Computed values

Compound  Space group  Method  Remark  Formation energy from the elements [eV/atom]
BaCaGeS₄  P2₁/m  PET-MAD-S 1.6 (machine-learned potential)  -  -1.68
K₂AgAuH₆  I4/mmm  MS2  doubtful: it includes the strain energy of another functional's geometry  -0.09